DFT results

| Formula | Functional | Result |
|---|---|---|
| Pt(111) with a subsurface Rh monolayer | Our DFT code (PBE) | lowest exchange energy with the second layer 0.31 eV; height of OH above the scaling line 0.18 eV; overpotential of oxygen reduction 0.712 V; overpotential of hydrogen evolution 0.22 V |
| Pt/Ru(0001) surface (T = 25 °C, p = 100 Pa) | VASP (RPBE) | lowest exchange energy with the second layer 0.61 eV; barrier of OH + H 0.60 eV; log10 of the cleaning time in seconds 3.89 |